{"formula": "IrCoCu2Al6", "sg": "P3m1", "case": "neutral Cu-on-Co antisite, 40-atom cell, from the pure elements", "xc": "MS0", "remark": "doubtful: it includes the strain energy of another functional's geometry", "formation energy [eV]": 0.34}
{"formula": "C₄NbTa₂V", "sg": "R3̄m", "case": "(112̄0) slab, 4.6 Å film", "xc": "HSE", "density of states within about 0.2 eV of the Fermi level [states/eV per atom]": 0.420}
{"formula": "AuBa₂Ca", "sg": "P4/mmm", "case": "Cu-for-Au substitution, 1 in 8", "xc": "GGA-PBEsol", "substitution energy [eV]": 1.56}
{"formula": "C₂HfTa", "sg": "P4/nmm", "case": "(101) slab, 9.0 Å film", "xc": "HSE", "density of states within about 0.2 eV of the Fermi level [states/eV per atom]": 0.149}
{"formula": "AlLiO₆Si₂", "sg": "C222", "case": "neutral O vacancy defect (3-fold site), 40-atom cell", "xc": "HSE", "mean outward shift of the defect site's first shell of neighbours [Å]": -0.073, "largest shift of a host atom [Å]": 0.283}
{"formula": "Ca₂Ga₂Sr", "sg": "I4/mmm", "case": "(100) slab, 14.5 Å film", "xc": "vdW-DF", "remark": "doubtful: it includes the strain energy of another functional's geometry", "surface energy [J/m2]": 0.69}
{"formula": "C11b PdTi₂", "case": "vanadium-for-Pd substitution, 1 in 9", "xc": "HSE", "remark": "doubtful: it includes the strain energy of another functional's geometry", "substitution energy [eV]": 1.14}
{"formula": "S₇SeSn₂Zr₂", "sg": "Pm", "xc": "r2SCAN+D3(BJ)", "volume [Å³/atom]": 23.5}
{"formula": "InS₂Sc", "case": "(11-20) film, about 7 Å thick (on the ordered crystal's own axes)", "xc": "mTASK", "electron affinity [eV]": 3.31}
{"formula": "Ta3Ti2VC6", "sg": "P-1", "case": "neutral N interstitial, 24-atom cell, from the pure elements", "xc": "GGA-PBEsol", "formation energy [eV]": 4.07}
{"formula": "B₂CaCo₃", "sg": "P6/mmm", "xc": "r²SCAN", "density of states within about 0.4 eV of the Fermi level [states/eV per atom]": 0.373}
{"formula": "MgPt2Ni", "sg": "P4/mmm", "case": "neutral O interstitial, 32-atom cell, from the pure elements", "xc": "GGA-PBEsol", "formation energy [eV]": 1.65}
{"formula": "Ag₂GeS₂Se", "sg": "Cmc2₁", "xc": "r²SCAN", "formation energy [eV/atom]": -0.29}
{"formula": "Mg2TiO4", "sg": "P4122", "case": "V substituting for Mg (6-fold site), 1 in 8", "xc": "HSE", "theoretical widest gap near the Fermi level [eV]": 2.863, "theoretical gap between filled and empty levels [eV]": 1.832, "net spin moment of the cell [μB]": 3, "largest spin moment on one atom [μB]": 2.220}
{"formula": "chalcopyrite AgGaS₂", "sg": "I4̄2d", "case": "Fe-for-Ga substitution, 1 in 8", "xc": "GGA-PBEsol", "net spin moment of the cell [μB]": 5.001, "largest spin moment on one atom [μB]": 3.397}
{"formula": "Hf2PtSe4Te2", "sg": "Cm", "xc": "PET-MAD-S 1.6+D3(BJ) (machine-learned potential)", "remark": "without LO-TO splitting", "highest zone-center phonon frequency [cm-1]": 232}
{"formula": "BaP₂Pd₈", "sg": "C2/m", "case": "neutral Pd vacancy defect (site 3 of 4), 33-atom cell", "xc": "GGA-PBEsol", "density of states within about 0.4 eV of the Fermi level [states/eV per atom]": 0.429}
{"formula": "LaSi₄Sr", "sg": "I4̄m2", "case": "Ta-for-Sr substitution, 1 in 9", "xc": "r²SCAN", "density of states within about 0.4 eV of the Fermi level [states/eV per atom]": 0.338}
{"formula": "Fe₅Si₃", "sg": "P6₃/mcm", "case": "Ir-for-Fe substitution (8-fold site), 1 in 20", "xc": "MACE-MPA-0 (machine-learned potential)", "substitution energy [eV]": 0.41}
{"formula": "V-phase AlSc₂Si₂", "case": "(100) slab, 13.1 Å film", "xc": "GGA-PBEsol", "work function [eV]": 3.59}
{"formula": "C₇Hf₅Ti₂", "sg": "P1̄", "case": "neutral C self-interstitial, 42-atom cell, from the pure elements", "xc": "r2SCAN+SOC", "remark": "doubtful: it includes the strain energy of another functional's geometry", "formation energy [eV]": 2.70}
{"formula": "Pd₉VZn₂", "sg": "P4/mmm", "case": "neutral vanadium vacancy defect, 48-atom cell, from the pure elements", "xc": "HSE", "remark": "doubtful: it includes the strain energy of another functional's geometry", "formation energy [eV]": 2.78}
{"formula": "MgPt2In", "sg": "I4/mmm", "case": "neutral Mg vacancy, 32-atom cell, from the pure elements", "xc": "r2SCAN+SOC", "remark": "doubtful", "formation energy [eV]": 1.72}
{"formula": "InGa3Se4", "sg": "P63mc", "case": "Bi substituting for Se (site 4 of 4), 1 in 24", "xc": "DFT-LDA", "theoretical gap between filled and empty levels [eV]": 0.000}